First-principles data

| Compound | Symmetry | Functional | Result |
|---|---|---|---|
| FrTl2Cl3 | I4/mmm | r2SCAN+rVV10 | conduction-band effective mass parallel to the ab plane 0.40 m_0; electron effective mass along c 29 m_0 |
| TiGaF5 | C2/c | r2SCAN+U | electron effective mass along c 2.5 m_0 |
| MgZnO2 | P3m1 | r²SCAN | conduction-band effective mass parallel to the ab plane 0.30 m_0; electron effective mass along c 0.28 m_0 |
| AgPO4 | C2/c | r²SCAN | electron effective mass m_e* at 2° from c 2.4 m_0; electron m* (∥ b) 3.2 m_0; m_e* (2° from a*) 28 m_0 |
| KH2S4 | P1 | r2SCAN+rVV10 | electron effective mass along a direction 2° from [110] 0.82 m_0; electron effective mass along a direction 32° from [1−10] 19 m_0 |
| ReNa2F7 | C2/c | r²SCAN | electron m* (∥ b) 34 m_0 |
| C16H18ClNO | P-1 | r2SCAN+rVV10 | m_e* (5° from a*) 14 m_0; electron effective mass m_e* at 2° from c 28 m_0 |
| Na2CaMnAl2(PO4)2(OH)2F4 | P-1 | r2SCAN+U | m_e* (4° from a*) 0.49 m_0; electron effective mass along a direction 3° from [01−1] 0.52 m_0; electron effective mass along a direction 3° from [011] 0.53 m_0 |
| AlAg2BS4 | I-4 | r²SCAN | conduction-band effective mass parallel to the ab plane 0.27 m_0; electron effective mass along c 0.28 m_0 |
| Na2Ti2Si2O9 | Pbcn | r²SCAN | electron effective mass m_e* along the a direction 9.2 m_0; electron m* (∥ b) 12 m_0 |
| Zn3BeO4 | Pmn21 | r²SCAN | electron effective mass along c 0.30 m_0; electron effective mass m_e* along the a direction 0.30 m_0; electron m* (∥ b) 0.31 m_0 |
| AlZrSbO6 | P42nm | r²SCAN | conduction-band effective mass parallel to the ab plane 1.5 m_0; electron effective mass along c 0.56 m_0 |
| OsC6N4H8Cl4 | P-1 | r2SCAN+rVV10 | electron effective mass along a direction 2° from [101] 2.0 m_0; electron effective mass along a direction 10° from [110] 42 m_0 |
| CsNaMoO4·2H2O | P212121 | r²SCAN | electron m* (∥ b) 8.3 m_0; electron effective mass along c 13 m_0; electron effective mass m_e* along the a direction 13 m_0 |
| MgRhPuO6 | P-31c | r²SCAN | conduction-band effective mass parallel to the ab plane 3.9 m_0 |
| Hg4BiS2Cl5 | P21 | r2SCAN+rVV10 | electron m* (∥ b) 0.33 m_0; electron effective mass in a direction tilted 7 degrees from the a axis 0.58 m_0; electron effective mass in a direction tilted 7 degrees from the perpendicular to the ab plane 1.6 m_0 |